| Compound | Symmetry | Case | Functional | Remark | Result | experiment |
|---|---|---|---|---|---|---|
| trigonal ZnMoN2 | P-3m1, No. 164 | - | SevenNet-0 (machine-learned potential) | - | formation energy -0.05 eV atom⁻¹ | - |
| rhombohedral Sc2SbPO6 | R3m, No. 160 | - | DFT-PBEsol | without LO-TO splitting | highest Γ-point phonon frequency 801 cm-1 | - |
| monoclinic SrMg2F6 | C2/m, No. 12 | - | BEEF-vdW | doubtful: it includes the strain energy of another functional's geometry | formation energy -3.80 eV atom⁻¹ | - |
| cubic Gd3SnN | Pm-3m, No. 221 | - | MACE-MPA-0 (machine-learned potential) | - | average volume per atom 23.0 Å^3/atom | - |
| monoclinic benzene (C6H6) | P21/c | +3% biaxial strain in the (001) plane | r2SCAN+D3(BJ) | doubtful | mh* (harmonic average over directions) 2.618 m_0 | - |
| orthorhombic VZnHgGa | Pmmm, No. 47 | - | DFT-r2SCAN | - | computed band gap 0.00 eV | - |
| alpha-Si3N4 | - | shear strain of +1.8% between the [0001] and [11-20] directions | GFN1-xTB (tight binding) | - | electron effective mass 0.89 m_0 | Si3N4 (amorphous): electron mass 0.5 m_e (film, approximate value) |
| V2Se3 | C2/m | +1.6% uniaxial strain along [010] | vdW-DF-C09 | doubtful: the average over energy may be far from the value at the Fermi level itself, and can even change the other way | electronic DOS in a window of about ±0.2 eV centered on the Fermi energy 0.446 states/eV per atom | - |